Calculated properties

Crystal, Symmetry, Case, Functional, Remark, Result
wurtzite GaN, -, "Li–B complex (Li_Ga–B_Ga), spin-polarized, total moment 1 μB at charge state -1 and 0 μB at charge state -2", DD-r2SCAN, "from an extrapolated curve; such barriers missed their lab check, and real ones can be far lower", classical hole capture barrier at charge -2 from the configuration coordinate diagram 0.44 eV
monoclinic ZrO2, -, "Ti substituting for Zr, spin-polarized, total moment 1 μB at charge state +1 and 0 μB at charge state 0", DD-r2SCAN, "the same atoms are lower as another defect; the host also self-traps holes; from an extrapolated curve; such barriers missed their lab check, and real ones can be far lower", "classical hole capture barrier at charge 0 from the configuration coordinate diagram 0.03 eV; ΔE_b for h⁺ capture (Marcus), initial charge state 0 0.03 eV"
HfZrO4, Pc, "Mg on Hf's site next to a vacancy of O, on the O site with 2 Hf + 2 Zr neighbours at a mean 2.19 Å, net spin 1 μB at charge -1 and 0 μB at charge -2, in a metastable form at charge -1", r2SCAN meta-GGA, "such barriers missed their lab check, and real ones can be far lower", "ΔE_b for electron capture, q = -1 (classical, from potential energy curves along the configuration coordinate) 0.00 eV; Marcus-theory energy barrier to electron capture, initial charge -1 0.00 eV"
4H-SiC, -, "Sc–Sc complex (Sc_Si–Sc_Si), kk configuration on Si sites, total magnetic moment 1 μ_B for q = -1 and 0 μ_B for q = -2", DD-r2SCAN, "the pair isn't bound at some charges; from an extrapolated curve; such barriers missed their lab check, and real ones can be far lower", classical hole capture barrier at charge -2 from the configuration coordinate diagram 0.46 eV